| Formula | Space group | System | Functional | Mean bond length d_N–Ge from the defect N to its 3 nearest Ge atoms (64-atom host supercell, 1×1×1 k-mesh) [Å] |
|---|---|---|---|---|
| diamond-cubic Ge | Fd-3m | In on Ge's site next to N on Ge's site, at the measured lattice, charge 0, C3v symmetry | RPBE | 2.071 |